{"formula": "fcc Rh symmetric tilt Σ5 (210)/[001] GB with F solute", "case": "solute concentration at the boundary of 1 atom/0.81 nm²", "xc": "PBEsol", "remark": "the same calculation in r2SCAN missed its lab check", "segregation energy from a substitutional site in bulk Rh (negative if bound) (most stable site) [eV]": -1.39}